AlAgCo in P3m1, (0001) plane strained biaxially by +0.8% by DFT-r2SCAN → net magnetization 0.51 μ_B/atom
FeMgGe in P-62m by DFT-r2SCAN → net magnetization 0.84 μ_B/atom
V2Nb2BaO11 in R-3m by PBE+U → net magnetization 0.00 μ_B/atom
Nb2Zn2Ni2O9 in P-3c1 by DFT-r2SCAN → net magnetization 0.00 μ_B/atom
Fe2Ag2B2O7 in Cc by DFT-r2SCAN → net magnetization 0.00 μ_B/atom
TiCoLa2O6 in Fm-3m by DFT-r2SCAN (remark: not the ground state) → net magnetization 0.30 μ_B/atom
FeSrCO2 in P4/mmm by PW91+U → net magnetization 0.41 μ_B/atom
CrFeCN in P3m1 by DFT-PBEsol → net magnetization 0.60 μ_B/atom